Crystal & Space group & Functional & ⟨q$_{Bader}$⟩(Cs) [e] & ⟨q$_{Bader}$⟩(Hg) [e] & ⟨q$_{Bader}$⟩(Ta) [e] & ⟨q$_{Bader}$⟩(Cl) [e] \\
\hline
trigonal CsHgTaCl$_6$ & No. 149 & r2SCAN+rVV10 & 0.91 & 0.10 & 2.59 & -0.60 \\